First-principles data

## V₂FeIr₉ (space group #123)
r²SCAN results
worst-axis ρ0λ: 17.8 ×10⁻¹⁶ Ω m²

## RbSbH₂Br₈ (space group #2)
r²SCAN+rVV10 results
average Bader volume per Rb atom: 29.7 Å3
average Bader volume per Sb atom: 15.0 Å3
average Bader volume per H atom: 5.0 Å3
average Bader volume per Br atom: 37.9 Å3

## Ra₃Mn₂RuO₉ (space group #160)
HSE results
magnitude of the largest Mn magnetic moment within atomic spheres: 2.62 μB
magnitude of the largest Ru magnetic moment within atomic spheres: 1.14 μB
magnitude of the largest O magnetic moment within atomic spheres: 0.10 μB

## Sc₃Co₂ (space group #164)
r²SCAN results
absorptive part of the interband relative permittivity at 0.5 eV: 60
absorptive part of the interband relative permittivity at 0.75 eV: 46
absorptive part of the interband relative permittivity at 1 eV: 29
absorptive part of the interband relative permittivity at 1.25 eV: 24
absorptive part of the interband relative permittivity at 1.5 eV: 21
absorptive part of the interband relative permittivity at 2 eV: 21

## BaBiSbO6 (space group P-31c)
HSE results
theoretical E_gap: 3.36 eV

## BaPbSiS4 (space group P21/m)
HSE results
theoretical smallest direct gap: 3.47 eV
theoretical SOC-corrected band gap: 2.98 eV
theoretical smallest direct gap including spin–orbit coupling (SOC): 3.01 eV

## Rb₃ScAs₂ (space group #72)
r²SCAN+rVV10 results
Bader partial charge averaged over Rb sites: 0.72 e
Bader partial charge averaged over Sc sites: 1.61 e
Bader partial charge averaged over As sites: -1.89 e

## C10H8N2O2 (space group C2/c)
r²SCAN+rVV10 results
dNN(C–H): 1.08 Å
dNN(O–N): 1.29 Å
dNN(C–N): 1.36 Å

## Pt₄Cu₃Ga (space group #123)
r²SCAN results
small-sphere absorption in water over the 400–700 nm range: 19 μm²/μm³
small-sphere absorption in water over the 700–1350 nm range: 4.2 μm²/μm³

## C₂₄H₂₀AsI (space group #82)
r²SCAN+rVV10 shifted to the HSE06 gap results
long-wavelength index of refraction: 1.88
optical dielectric constant: 3.52
n at 589 nm: 1.95
birefringence in the long-wavelength limit: 0.080
Δn at 589 nm: 0.102
Abbe number Vd: 15

## LiSrP (space group #187)
r²SCAN results
in-plane (ab) hole effective mass: 0.56 m_0
effective mass of holes in the c direction: 1.0 m_0

## Na₂Cr₂SiS₆ (space group #12)
r²SCAN results
theoretical smallest direct gap: 2.25 eV

## Sr₂SnSe₃ (space group #15)
r²SCAN+rVV10 results
rate of change of the band gap with pressure: -93.8 meV/GPa
theoretical dE_g/d ln V: 4.20 eV
theoretical volume deformation potential of the minimum direct band gap: 4.29 eV
inverse volume compressibility: 44.8 GPa

## Y₂ScIn₃Se₆ (space group #12)
r²SCAN+rVV10 results
dNN(Sc–Se): 2.74 Å
dNN(Y–Se): 2.85 Å
dNN(In–Se): 3.21 Å

## CdH2SBr2 (space group Cmc21)
r²SCAN+rVV10 results
Bader partial charge averaged over Cd sites: 1.03 e
Bader partial charge averaged over H sites: 0.09 e
Bader partial charge averaged over S sites: -0.06 e
Bader partial charge averaged over Br sites: -0.57 e

## K₂NiPd₂O₆ (space group #12)
r²SCAN+U results
elastic modulus c46: 13.7 GPa